Computed values

Calculations on a freestanding sheet of CdI2 (2L, θ = 180°, I atop I) with PBE yield an electron affinity of 3.9 eV.
With rev-vdW-DF2, we obtain for monoclinic SnPtSe2S2 (No. 11) (periodic 2/2 multilayer) a density of 6.596 g/cm³, a mean distance to the nearest neighbour of 2.489 Å, a lattice constant a of 6.429 Å, a lattice constant b of 3.722 Å, a lattice constant c of 11.28 Å and a β of the conventional cell of 91.35 °.
Calculations on trigonal InScN2 (No. 156) with PBEsol yield a density of 5.304 g/cm³, a mean distance to the nearest neighbour of 2.107 Å, a lattice constant a of 3.529 Å, a lattice constant c of 5.450 Å and a mean distance from Sc to its 4 nearest neighbours of 2.099 Å.
Calculations on orthorhombic Ag5CuIn2 (No. 25) with rSCAN yield a density of states within about 0.4 eV of the Fermi level of 0.310 states/eV per atom.